Computed values

HSE06 gives Au3Sb2 [No. 72] a density of states within about 0.4 eV of the Fermi level of 0.343 states/eV per atom.
r2SCAN+SOC predicts that a neutral Nb vacancy (next to 12 Nb and 2 Ru) in Nb4Ru [P-1] (35-atom cell) has a density of states within about 0.4 eV of the Fermi level of 0.811 states/eV per atom.
r2SCAN+rVV10 predicts that gold replacing nickel in VNi [No. 129] (1/16 substitution) has a density of states within about 0.4 eV of the Fermi level of 0.884 states/eV per atom.
vdW-DF-cx gives La2Ir4Sn3Ge [No. 115] a density of states within about 0.4 eV of the Fermi level of 0.572 states/eV per atom.
PBEsol predicts that a neutral Cu-on-Ag antisite in AuAgCu2 [Pmmm] (32-atom cell) has a density of states within about 0.4 eV of the Fermi level of 0.279 states/eV per atom.
r2SCAN gives YRh4Ge2 [P42/mnm] a density of states within about 0.4 eV of the Fermi level of 0.631 states/eV per atom.
PBEsol gives a neutral arsenic antisite on the palladium site (12-fold site) in CaLaPd5As2 [No. 123] (36 atoms/cell) a density of states within about 0.4 eV of the Fermi level of 0.391 states/eV per atom.
LDA predicts that iridium replacing cobalt in TaNbCo [No. 69] (1/12 substitution) has a density of states within about 0.4 eV of the Fermi level of 0.982 states/eV per atom.